bilayer GeI2 | r²SCAN+rVV10 (remark: this method failed a lab check: normal stiffness) | perpendicular interlayer spring constant per unit area (k<sub>⊥</sub>): 34.9 GPa/nm
PdPS bilayer | r²SCAN+rVV10 | perpendicular interlayer spring constant per unit area (k<sub>⊥</sub>): 81.6 GPa/nm | interlayer shear stiffness: 14.9 GPa/nm | interlayer distance between facing atomic planes: 2.601 angstrom
bilayer ScPSe4 | r²SCAN+rVV10 | perpendicular interlayer spring constant per unit area (k<sub>⊥</sub>): 41.2 GPa/nm | interlayer shear stiffness: 13.6 GPa/nm | interlayer distance between facing atomic planes: 1.758 angstrom
PbF<sub>4</sub> bilayer | r²SCAN+rVV10 (remark: this method failed a lab check: normal stiffness) | perpendicular interlayer spring constant per unit area (k<sub>⊥</sub>): 108.5 GPa/nm
AgNH<sub>3</sub>Br bilayer | r²SCAN+rVV10 (remark: this method failed a lab check: normal stiffness) | perpendicular interlayer spring constant per unit area (k<sub>⊥</sub>): 49.9 GPa/nm
Mg<sub>2</sub>Ga<sub>2</sub>S<sub>5</sub> bilayer | r²SCAN+rVV10 | perpendicular interlayer spring constant per unit area (k<sub>⊥</sub>): 43.5 GPa/nm | interlayer shear stiffness: 12.7 GPa/nm | interlayer distance between facing atomic planes: 3.178 angstrom
GeAsSe bilayer | r²SCAN+rVV10 (remark: this method failed a lab check: normal stiffness) | perpendicular interlayer spring constant per unit area (k<sub>⊥</sub>): 44.5 GPa/nm
MoSSe bilayer | r²SCAN+rVV10 | perpendicular interlayer spring constant per unit area (k<sub>⊥</sub>): 73.0 GPa/nm | interlayer shear stiffness: 23.8 GPa/nm | interlayer distance between facing atomic planes: 3.182 angstrom
MgAl<sub>2</sub>Te<sub>4</sub> bilayer | r²SCAN+rVV10 | perpendicular interlayer spring constant per unit area (k<sub>⊥</sub>): 31.5 GPa/nm | interlayer shear stiffness: 8.5 GPa/nm | interlayer distance between facing atomic planes: 3.576 angstrom
(IO)<sub>2</sub>SO<sub>4</sub> bilayer | r²SCAN+rVV10 (remark: this method failed a lab check: normal stiffness) | perpendicular interlayer spring constant per unit area (k<sub>⊥</sub>): 86.4 GPa/nm
bilayer HfTe3 | r²SCAN+rVV10 | perpendicular interlayer spring constant per unit area (k<sub>⊥</sub>): 54.7 GPa/nm | interlayer shear stiffness: 14.3 GPa/nm | interlayer distance between facing atomic planes: 3.342 angstrom
bilayer NbRuTe4 | r²SCAN+rVV10 | perpendicular interlayer spring constant per unit area (k<sub>⊥</sub>): 52.0 GPa/nm | interlayer shear stiffness: 23.2 GPa/nm | interlayer distance between facing atomic planes: 2.630 angstrom